First-principles data

Ga<sub>7</sub>AlN<sub>5</sub>As<sub>3</sub> [P3m1], -3% biaxial strain in the (0001) plane by HSEsol → calculated energy band gap 0.00 eV
Sr<sub>2</sub>Se<sub>3</sub> [I4<sub>1</sub>md], on the lattice of Ba2Se3 by HSE06 → calculated energy band gap 1.51 eV
Ti<sub>6</sub>NiAs<sub>2</sub> [P-62m] by WC → calculated energy band gap 0.00 eV
PtS [P42/mmc], -1% uniaxial strain along [100] by GFN1-xTB (tight binding) → calculated energy band gap 0.00 eV; vs experiment: unstrained PtS (P42/mmc): optical gap 0.8 eV (300 K, direct)
Ti<sub>2</sub>RuSi<sub>2</sub> [C2/m] by LDA → calculated energy band gap 0.00 eV
In<sub>2</sub>SeS [P3m1] by HSE06+D3 → calculated energy band gap 1.50 eV
MgHgZn<sub>2</sub>Te<sub>4</sub> [P-4m2] by DD-r2SCANH → calculated energy band gap 1.86 eV
Cu<sub>2</sub>Ga<sub>2</sub>Se<sub>3</sub>S [C2], at 4 GPa by r2SCAN → calculated energy band gap 0.97 eV; vs experiment: CuGaS0.5Se1.5 (alloy, I-42d) at ambient pressure: optical gap 1.67 eV (absorption)
SrLuAgSe<sub>3</sub> [Cmcm] by HSE12+SOC → calculated energy band gap 2.42 eV
ZrTaSe<sub>2</sub>Te<sub>2</sub> [P3m1], on the lattice of ZrPtSe2Te2 by HSE06 → calculated energy band gap 0.00 eV
LiCuGa2SeS3 [P1] by HSE06 → calculated energy band gap 2.73 eV
Ba4SbCl5 [Immm] by HSE06 → calculated energy band gap 1.94 eV
Mg<sub>4</sub>SiGeO<sub>8</sub> [F-43m] by HSE06 → calculated energy band gap 5.93 eV
CsK4CuO2Se [P4/mmm], +0.75% uniaxial strain along [001] by HSE06 → calculated energy band gap 2.55 eV
Ga<sub>3</sub>AlN<sub>2</sub>Sb<sub>2</sub> [R3m] by r2SCAN → calculated energy band gap 0.00 eV
Ta3WCo2 [Fmm2], -0.75% biaxial strain in the (001) plane by HSE06 → calculated energy band gap 0.00 eV